First-principles data

| formula | symmetry | system | method | ⟨vF⟩ [×10⁵ m/s] |
|---|---|---|---|---|
| YPtGe2 | Immm | r2SCAN structure, axes a < b < c | r2SCAN+SOC | 5.75 |